Computed values

crystal & symmetry & system & expt. & method & remark & E_f [eV/atom] \\
\hline
trigonal Al4YBN6 & P3m1, no. 156 & - & - & PET-MAD-S 1.6 (machine-learned potential) & - & -1.27 \\
hexagonal ruthenium monosilicide & P63/mmc, no. 194 & starting from the NiAs-type structure & RuSi (phase not stated): formation enthalpy -0.347 eV/atom (298 K) & DFT-PBE & - & -0.40 \\
cubic Ti2Ga6C (titanium gallium carbide) & Fm-3m, no. 225 & - & - & DFT-PBEsol & - & 0.22 \\
monoclinic ordered Sn0.25Ge0.75 & C2/m, no. 12 & - & - & DFT-PBEsol & - & 0.04 \\
hexagonal Rb5AgTe3 (rubidium silver telluride) & P-62m, no. 189 & - & - & PET-OMat-S (machine-learned potential) & - & -0.80 \\
hexagonal CuCoP (copper cobalt phosphide) & P-62m, no. 189 & - & - & SevenNet-l3i5 (machine-learned potential) & doubtful: it relaxed to a cell whose proportions differ from the given one's by over 8% & -0.11 \\
tetragonal TaGeSi & I4mm, no. 107 & - & - & PET-MAD-S 1.6 (machine-learned potential) & - & -0.21 \\
monoclinic ordered InP0.25Sb0.5As0.25 & Pm, no. 6 & - & - & DFT-PBE & - & -0.17 \\
cubic IrPt intermetallic & Pm-3m, no. 221 & - & - & vdW-DF-cx & doubtful: it includes the strain energy of another functional's geometry & 0.40 \\
Be3CoO4 & Amm2 & - & - & DFT-PBE & not the ground state & -2.12 \\
tetragonal YInN2 (yttrium indium nitride) & P4/mmm, no. 123 & - & - & DFT-PBEsol & - & -0.82 \\
trigonal MoHfCN & P3m1, no. 156 & - & - & DFT (LDA) & - & -0.86 \\